Calculated properties

gas-phase dissociative ionization e⁻ + Co(EtCp) → Co⁺ + EtCp + 2 e⁻
functional: r2SCAN-D4//ωB97X-D3(BJ)
remark: not checked against measurements
thermochemical threshold Eth(0 K): 10.72 eV

layered hexagonal AlN alloyed with Gd (33.3% of the cation sublattice), flat layers imposed, +3% biaxial strain relative to the wurtzite phase's (0001) plane, one Al₃₂Gd₁₆N₄₈ SQS cell
functional: r2SCAN+rVV10
mean Bader net atomic charge on aluminum: 2.48 e
mean Bader net atomic charge on gadolinium: 1.86 e
mean Bader net atomic charge on nitrogen: -2.27 e

an isolated pair of neutral Cr and Tc atoms, lowest electronic state found, the interaction energy over the bare nuclei's repulsion
functional: scalar-relativistic r2SCAN
remark: not checked against measurements; r2SCAN's free Tc atom has a configuration that isn't the lowest in CCSD(T)
screening function φ(1.5 Å): 0.000250
screening function φ(1.6 Å): 1.16e-05
screening function φ(1.8 Å): -0.000177

hydrogenated amorphous silicon carbide (SiC:H) with 42% H (modelled as Si40C44H60), reaction Si-CH3 + H2O → Si-OH + CH4 of one molecule with one Si-CH3 bond, at one 1.88 Å bond picked for a low transition state, with the attacked Si bonded to 2 C and 2 Si, and the leaving C to 3 H and 1 Si at angles of 108°, 109° and 114° to the bond, at the transition state
functional: r2SCAN+rVV10
remark: the glass is a bond-switching model
imaginary wavenumber ν̃‡ with the spectator glass atoms fixed: 1085 cm⁻¹
internuclear distance r between the attacked silicon and the leaving carbon: 2.26 Å
Si–O distance (attacked atom to the molecule's O): 1.93 Å
distance between the attacking molecule's oxygen and the transferring hydrogen: 1.15 Å
distance between the leaving-group carbon and the transferring hydrogen: 1.45 Å

bare NiAl(110), O atom (bonded to H and C) of intact adsorbed acetic acid, coverage 1.08 per nm²
functional: r2SCAN ΔSCF on r2SCAN+rVV10 geometries
remark: not checked against measurements; at best metastable, as a reacted form is lower
oxygen 1s binding energy plus the work function of the adsorbate-free surface, relative to the 1s binding energy of oxygen bonded to hydrogen and carbon in AcOH vapor: -1.63 eV
initial-state part of the O 1s shift (relative to O bonded to H and C in gaseous AcOH, after adding the adsorbate-free surface's work function): 1.61 eV
final-state (screening) part of the O 1s shift (relative to O bonded to H and C in gaseous AcOH, after adding the adsorbate-free surface's work function): -3.24 eV

α-cristobalite SiO₂(101) with a single-silanol density of 4.9 nm⁻², band of the O-H stretch of hydrogen-bonded OH bonded to Si (the higher in wavenumber of 2 such; one mode per cell) at the reacting site after the step O-H* + SiPh(OMe)3 → O-SiPh(OMe)2* + MeOH, supercell cross-section 1.6 nm²
functional: rev-vdW-DF2
remark: such values missed their lab check in r2SCAN+rVV10; the product may have lower forms
harmonic vibrational frequency: 3425 cm⁻¹

θ-Al₂O₃ (No. 12), pair made of an Al monovacancy and F substituting for O, lowest-energy configuration for each charge state
functional: hybrid DFT (HSE06)
remark: not checked against measurements
(-/2-) charge transition level above the VBM: 1.81 eV
pressure coefficient of the (-1/-2) transition level relative to the valence band maximum: 6 meV/GPa
pressure coefficient of EC − ε(-1/-2): 39 meV/GPa

diamond cubic Si, pair made of F at an interstitial site and substitutional Au, charge +1, spin 1/2, about Cs symmetry, nucleus: Si with 4 Si at 2.35 to 2.36 Å, 3.69 Å from the atom with the most spin, mean of 2 alike
functional: DD-PBE0 on HSE06 geometries
remark: the isotropic part lacks core polarization
isotropic part of the ²⁹Si hyperfine tensor: -13.9 MHz
²⁹Si anisotropic hyperfine parameter b (with A∥ = a + 2b): -2.75 MHz

gas-phase dissociation HfCp(OH)2⁻ → Hf(OH)2 + Cp⁻
functional: ωB97M-V//ωB97X-D3(BJ)
remark: not checked against measurements
dissociation energy D_0: 2.42 eV

PF₃ on RuAl(110) with mixed Al/Ru termination, cell cross-section 1.01 nm^2
functional: rev-vdW-DF2
remark: a forced packing, past saturation
surface work function at 6.9 adsorbates/nm²: 6.02 eV
mean Bader charge per adsorbate at 6.9 per nm²: -0.13 e

the reaction Ir(CH2CHCH2)3(g) + AlCl3(g) + 3 H2(g) → IrAl(s) + 9/2 C2H4(g) + 3 HCl(g)
functional: r2SCAN+rVV10//rev-vdW-DF2
remark: this method missed its lab check, putting depositions too far uphill
ΔE_elec of reaction: 1.03 eV
reaction Gibbs energy at 200 °C with all gaseous species at partial pressures of 1 bar: -1.03 eV
reaction Gibbs energy at 300 °C with all gaseous species at partial pressures of 1 bar: -1.48 eV
reaction Gibbs energy at 400 °C with all gaseous species at partial pressures of 1 bar: -1.91 eV

the reaction Ti(NH3)Br3* → Ti(NH3)Br2* + Br* on N/Ti-terminated TiN(100)
functional: optB88-vdW//rev-vdW-DF2
remark: this method puts whole depositions too far uphill
reaction energy at infinite separation of the adsorbed species: 0.67 eV

Sn_Si in CoSi(100) (Co/Si-terminated, site depth 3.0 Å)
functional: r2SCAN+rVV10 on rescaled rev-vdW-DF2 geometries
remark: the same calculation in rev-vdW-DF2 missed its lab check on pure metals; the slab may have a lower magnetic state; the clean slab may be magnetic
substitutional defect formation energy with chemical potentials from solid α-Sn and solid Si: 2.56 eV

a-Si₃N₄ surface bearing 4.3 NH₂ groups and 4.3 NH groups per nm², reaction [C2H3O2]* + Mo(cht)(CO)3 → [C2H3O2]Mo(cht)(CO)2* + CO (Mo(cht)(CO)3 = tricarbonyl(cycloheptatriene)molybdenum) at a full inhibitor layer of acetic acid (bound by AcOH + NH2* → C2H3O2* + NH3; 4.3 per nm²), simulation cell cross-section 1.16 nm²
functional: HSE06-D3(BJ)//r2SCAN+rVV10
remark: not checked against measurements; an unconfirmed saddle; its edge-sharing tetrahedra may be unusually reactive; one patch of a glass that a learned potential made; the slab has a lower form
apparent barrier (transition state vs. separated reactants): 1.01 eV
activation energy from the adsorbed state: 1.89 eV

bixbyite-type In₂O₃(111) with 3.4 HBr per nm² adsorbed on the clean surface, 1.78 nm^2 surface supercell
functional: rev-vdW-DF2//r2SCAN+rVV10
shift of the vacuum level from the unmodified surface, relative to the potential deep in the slab: 0.74 eV

vacuum-separated HfO₂ (111) slab containing 3 cation planes and constructed from the non-centrosymmetric orthorhombic structure (space group Pca2_1), polar c axis, coverage of 4 H₂O per 45 Å² on each face
functional: r2SCAN+rVV10
remark: not checked against measurements
d_avg(OH–cation) for 2-fold coordination at the negative polar surface: 2.13 Å
mean q_Bader of OH bound to 2 cations (P− surface): -0.68 e
mean Bader charge of H2O bound to no cations (at the polarization's negative face): 0.01 e
average length of the bond from H₂O to its 1 coordinating metal ion at the negative polar termination: 2.26 Å
Bader charge averaged over H₂O species bonded to 1 cation at the surface with negative bound charge: 0.01 e

Hf₀.₅Zr₀.₅O₂:Dy (Pca2₁, 12.5% cation-site substitution, 3.12% of O sites vacant for charge balance), cell and ions relaxed to zero stress, single Hf₁₄Zr₁₄Dy₄O₆₂ SQS cell
functional: DFT (r2SCAN)
remark: not checked against measurements
a-axis lattice constant: 5.277 Å
cell length b: 5.092 Å
cell length c: 5.143 Å

MoOBr2 adsorbed on Mo(110) precovered with 8.9 C per nm², 1.12 nm² cell
functional: rev-vdW-DF2
remark: the surface itself rearranges; the layer rearranges into a higher form than its reference, and a lower one may exist; an adsorbed state may be short-lived; the layer has a lower arrangement that the search missed; may include a further rebuilding of the surface
Bader net charge Q_ads: -1.00 e
ΔΦ (after minus before adsorption): -0.02 eV
highest adsorbate normal-mode frequency (harmonic approximation): 621 cm⁻¹

Ta(N(CH3)2)3(NH) adsorbed on N-terminated ε-TaN(10-11)
functional: rev-vdW-DF2
remark: this method missed its lab check
energy of formation from Ta(s), CH₄(g), NH₃(g) and H₂(g): -0.01 eV

reaction Me-amd* → CH3NC(CH3)NCH2* + H* on Ru(0001), Me-amd: N,N'-dimethylacetamidinate
functional: RPBE//rev-vdW-DF2
remark: not checked against measurements
reaction energy at infinite separation of the adsorbed species: -0.32 eV

the aqueous cleavage of the Si-O bond of Si(OSiH3)F2-OSiH3 (a cluster model of SiO2) by water (helped by HF), 3 further explicit waters, etchant at 1 mol/L, associative path
functional: ωB97M-V/SMD//B3LYP-D4
remark: this method missed its lab check
ΔG_IM4 relative to the sum of the isolated reactants (adduct, T = 25 °C): 55.0 kJ mol⁻¹
free energy of the Si–O bond-breaking transition state TS4 relative to the isolated reactants at 25 °C: 58.4 kJ mol⁻¹
relative Gibbs energy of the post-reaction complex (25 °C, separated reactants as zero): 39.2 kJ mol⁻¹

graphite (0001) substrate, one impact of a neutral 14 eV Ar atom, 45° off-normal incidence, aimed along a line 1.47 Å from one top-layer C atom and 0.92 Å from another, substrate temperature 0 K, depths relative to the highest substrate atom, negative above it
functional: r2SCAN molecular dynamics
remark: one trajectory, not a mean
projectile depth after 58.3 fs: -1.79 Å
projectile depth after 70.5 fs: -2.09 Å
projectile depth after 82.5 fs: -2.42 Å
projectile depth after 94.5 fs: -2.76 Å
projectile depth after 106.4 fs: -3.10 Å

amorphous InGaZnO4, O atom (bonded to 1 In, 1 Ga and 1 Zn; 3.94 Å from the defect) at an O vacancy holding two H (charge 0; as two H on metals; the missing O was bonded to 2 In and 1 Ga; nearest metals In at 2.0 Å, Ga at 2.0 Å, In at 2.9 Å, Ga at 3.6 Å and Ga at 3.9 Å)
functional: DFT (r2SCAN)
remark: not checked against measurements; a learned potential made the glass; includes a lasting rearrangement of the glass; with the core hole its sign may differ
initial-state O 1s core-level shift (CLS) from the mean O binding energy in the defect-free film: -1.00 eV
initial-state O 1s core-level binding energy shift relative to the same atom in the defect-free structure: 0.03 eV

Al₀.₇₅Sc₀.₂₅N (wurtzite), Si content 6.25% of cation sites, compensating cation vacancies 2.08% of cation sites, (0001) film, biaxial strain ε = -1%, one Al₃₂Sc₁₂Si₃N₄₈ quasirandom cell, no domain walls
functional: r2SCAN+rVV10
remark: not checked against measurements
second-order elastic constant C11: 335 GPa
second-order elastic constant C12: 155 GPa
second-order elastic constant C13: 121 GPa
second-order elastic constant C33: 265 GPa
second-order elastic constant C44: 94 GPa

Si₀.₅Ge₀.₅(100)-(2×1), with one H on each dimer atom, etch step (*Ge)2(*SiH)GeH + H2O(g) → (*Ge)2GeH(OH) + *SiH2 (H2O breaking the Ge-Si dimer bond), 1.22 nm^2 surface supercell
functional: rev-vdW-DF2//r2SCAN+rVV10
remark: r2SCAN+rVV10 missed its lab check on barriers; one random arrangement of the alloy
activation barrier relative to the adsorbed state: 1.37 eV
energy of the transition state relative to the isolated reactants: 1.17 eV
reverse barrier: 1.23 eV
overall activation barrier (maximum energy increase from any state to a subsequent one): 1.37 eV

wurtzite GaN (No. 186), pair made of interstitial N and Al substituting for Ga, charge +2, spin 1/2, about C1 symmetry, nucleus: Ga with 4 N at 1.94 to 1.96 Å, 3.95 Å from the atom with the most spin
functional: hybrid DFT (HSE06)
nuclear quadrupole coupling constant (NQCC) of gallium-69: 6.23 MHz
η_EFG: 0.73
atomic spin population (Voronoi partitioning): -0.001 electrons

SiH₃-F + H₃O⁺(aq) (acid hydrolysis, Si–F cleavage), microsolvated by 3 extra waters, 1 mol/L etchant, associative route
functional: r2SCAN-D4/SMD//B3LYP-D4
remark: this method missed its lab check; the change with temperature is unreliable; probably too high, as the hydronium must stay beside the bond
log10 k (Eyring, per bond, k in s⁻¹, 80 °C, 1 M etchant): 1.3
log10 k (Eyring, per bond, k in s⁻¹, 160 °C, 1 M etchant): 2.1

InF3(01-12), reaction In* + 3 F* → In vacancy + InF3(g) at a top In atom (originally bonded to 6 F), 1.17 nm² cell
functional: HSE06-D3(BJ)//r2SCAN+rVV10
remark: not checked against measurements
etch product desorption energy: 4.87 eV

beta-SiC, Be substituting for Si, q = -1, 1 unpaired spin
functional: DFT (PBEsol)
remark: its small supercell probably lowers the symmetry; from a small supercell, whose images affect the defect strongly
nearest-neighbor Be–C distance: 1.84 Å
beryllium–carbon separation for the 2nd to 3rd closest neighbouring carbon atoms: 1.85 Å
4th shortest Be–C interatomic distance: 2.12 Å

gaseous CH3CO, name: acetyl radical
functional: CCSD(T)//ωB97X-D3(BJ)
remark: not checked against measurements
ionisation energy (vertical): 8.27 eV
negative-ion vertical detachment energy: 0.68 eV

layered hexagonal GaN alloyed with Sc (25% of the cation sublattice), flat layers imposed, -2% biaxial strain relative to the wurtzite phase's (0001) plane, one Ga₃₆Sc₁₂N₄₈ SQS cell
functional: r2SCAN+rVV10
remark: the same calculation in HSE06 missed its lab check
calculated band gap (counting any defect levels): 2.69 eV

Ca-doped, O-deficient tetragonal Hf₀.₅Zr₀.₅O₂ (P42/nmc) with Ca on 6.25% of cation sites and compensating vacancies on 3.12% of O sites, cell and ions relaxed to zero stress, single Hf₁₅Zr₁₅Ca₂O₆₂ SQS cell
functional: DFT (PBEsol)
remark: not checked against measurements; the tetragonal cell is distorted, and is tetragonal only on average
ε∞ (mean): 5.21